| crystal | case | method | remark | result |
|---|---|---|---|---|
| the reaction PF3* → PF2* + F* on Ru(0001) | - | harmonic transition-state theory on RPBE//rev-vdW-DF2 | - | log10 of the rate constant of the forward reaction in s⁻¹ at 200 °C 1.5; log10 of the rate constant of the forward reaction in s⁻¹ at 300 °C 3.5; log10 of the rate constant of the forward reaction in s⁻¹ at 400 °C 4.9; log10 of the site-normalized backward rate constant in s⁻¹ at unit coverages, 300 °C 4.1; log10 of the reactive uptake coefficient per gas-surface collision at T = 300 °C -3.1 |
| *MoI₂ → *MoI + *I on Mo(110) predosed with oxygen to 6.2 atoms nm⁻² | A = 1.12 nm² | harmonic transition-state theory on rev-vdW-DF2 | this method missed its lab check on clean surfaces' barriers; the layer rearranges into a higher form than its reference, and a lower one may exist | log10 of the rate constant of the forward reaction in s⁻¹ at 200 °C 8.0; log10 of the rate constant of the forward reaction in s⁻¹ at 300 °C 8.8; log10 of the rate constant of the forward reaction in s⁻¹ at 400 °C 9.4; log10 of the site-normalized backward rate constant in s⁻¹ at unit coverages, 300 °C 12.0 |